Computed values

NiSi in Pnma, F-O pair (F off-centre on a vacant Si site and O off-centre on a vacant Ni site), MnP prototype, 96 atoms in the defect-free supercell; RPBE on rescaled r2SCAN geometries (remark: not checked against measurements; may include binding to the vacancies beside the guests; the two sharing one site, which wasn't tried, may be lower; the interaction reaches far, so further shells and periodic images may matter; only an order of magnitude, with no vibrational entropy); log10 of the equilibrium pairing constant (the pairs' concentration over the product of the lone atoms', all per host atom, in dilute solution at 100 °C) 13.2; log10 of the equilibrium pairing constant (the pairs' concentration over the product of the lone atoms', all per host atom, in dilute solution at 400 °C) 7.4
CHCCCHCCHO adsorbed on the Ir(100) surface; r2SCAN+rVV10//rev-vdW-DF2 (remark: the same calculation in rev-vdW-DF2 missed its lab check); formation energy (against CH4(g), H2O(g) and H2(g)) 6.17 eV
clean ZrN(100) surface with an adsorbed Re_3 cluster, energetically best mounded or standing shape; r2SCAN+rVV10 (remark: the program warned about an electronic state); shortest Re-Re distance within the cluster 2.32 Å; shortest distance to a surface N atom 2.04 Å; net Bader charge on the cluster -1.08 e; net Hirshfeld spin moment on the cluster 3.3 μB; adhesion energy against the free cluster frozen in this shape (positive if bound) 8.62 eV
CH3C(O)OOH + SiF3(CH2SiH3) → CH3COOH + SiF3(OCH2SiH3) (in water), purely implicit solvation in pure water, undissociated molecules at 1 M; ωB97M-V/C-PCM//B3LYP-D4 (remark: checked against only a few measurements); Gibbs energy of reaction at 25 °C -294.5 kJ/mol